Simulation summary

At the mBEEF level, a neutral Mn interstitial (Mn_i) in MnAt2 in #12 (in the manganese-rich limit, using a cell of 36 atoms) (remark: doubtful: it includes the strain energy of another functional's geometry) shows a formation energy of 2.47 eV.
According to DFT-PBEsol, In2ScYN4 in #11 has an elastic Debye temperature of 553.9 K.
According to DFT-r2SCAN, Pd4La3Ca3 in #5 has a density of states within about 0.4 eV of the Fermi level of 0.726 states/eV per atom.
According to HISS, Mo substituting for Nb (Mo_Nb) in NbOI3 in #5 (1-in-6 replacement) (remark: doubtful: the result may have an error that comes from the set-up or the analysis) has a largest spin moment on one atom of 0.529 μB.
According to MACE-MPA-0 (machine-learned potential), Cu substituting for Cd (Cu_Cd) in CdCa2AsSb in #36 (1-in-6 replacement) has a substitution energy of 0.41 eV.
According to DFT-PBEsol, In substituting for Au (In_Au) (site 4 of 5) in Au5Sr4Ge3 in #8 (1-in-15 replacement) has a substitution energy of 0.38 eV.
At the DFT-HSE06 level, Hf substituting for Ti (Hf_Ti) (12-fold site) in AlGa2Ti4Ge5 in #5 (1-in-16 replacement) shows a substitution energy of -0.27 eV.
According to HSEsol, an ultrathin sheet of CuAsF5 in #15 (1 monolayer) (remark: not the ground state) has a largest spin moment on one atom of 0.819 μB.
According to vdW-DF3-opt1, a neutral Ga interstitial in BaAuZn2Ga in I4mm (25-atom cell, from the pure elements) (remark: doubtful: it includes the strain energy of another functional's geometry) has a formation energy of 0.83 eV.
At the r²SCAN+SOC level, Ta substituting for Cu (Ta_Cu) in SnCu3 in #194 (1-in-18 replacement) (remark: doubtful) shows a substitution energy of 1.28 eV.
At the DFT-r2SCAN level, the neutral C vacancy (V_C) (site 3 of 3) in Ti8C4O3 in #12 (30-atom simulation cell, with respect to the elemental phases) shows a formation energy of 1.75 eV.
At the PET-OMat-S (machine-learned potential) level, Mo8Cr2NbTa in #12 shows a volume of 15.5 Å³ per atom.
At the DFT-HSE06 level, a neutral Ge-on-Sn antisite in SnPtGe in F-43m (24-atom cell) shows a density of states within about 0.4 eV of the Fermi level of 0.316 states/eV per atom.
According to HISS, a (100) film of Mg2Zn2Al (about 13 Å thick (on the ordered crystal's own axes), with Ca for the outermost Mg) has a work function of 2.83 eV.
At the r²SCAN+SOC level, Sc substituting for As (Sc_As) in Ag3AsO4 in #218 (1-in-4 replacement) shows a density of states within about 0.4 eV of the Fermi level of 0.396 states/eV per atom.
At the DFT-PBEsol level, Mn substituting for Cu (Mn_Cu) in Zn2Cu2La in #139 (1-in-10 replacement) shows a density of states within about 0.4 eV of the Fermi level of 0.682 states/eV per atom, a spin polarisation near the Fermi level of -8.11 %, a net spin moment of the cell of 2.217 μB and a largest spin moment on one atom of 2.831 μB.
According to rVV10, TiMo3S7Te in P3m1 has a lattice constant a of 3.265 Å and a lattice constant c of 25.47 Å.
According to GAM, the (010) MoWGeSi3 surface in #63 (11.9 Å thin film) has a work function of 4.28 eV.
According to vdW-DF3-opt2, the (311) α-CaF2 surface (6.5 Å thin film) (remark: doubtful: it includes the strain energy of another functional's geometry) has a surface energy of 1.02 J/m². In the lab, CaF2 (fluorite, Fm-3m) shows a surface energy of 0.45 J/m² (controlled cleavage).
At the HSE03 level, the (010) PdRbCsS2 surface in #44 (11.0 Å thin film) shows a theoretical band gap of 1.23 eV.
According to DFT-PBEsol, Se substituting for N (Se_N) in chalcopyrite-type CuPN2 (1-in-20 replacement) has a substitution energy of 4.09 eV.
At the PET-OMAD-S (machine-learned potential) level, a neutral Pd vacancy in SrMgPd2Ga in I-4m2 (25-atom cell, from the pure elements) shows a formation energy of 1.49 eV.
At the DFT (LDA) level, the (101) surface of V2Co2Zn in P4/mbm (9.9 Å film) shows a work function of 3.77 eV.
According to optB88-vdW, Zn substituting for Au (Zn_Au) in SnIn2AgAu2 in #115 (1-in-8 replacement) has a density of states within about 0.4 eV of the Fermi level of 0.351 states/eV per atom.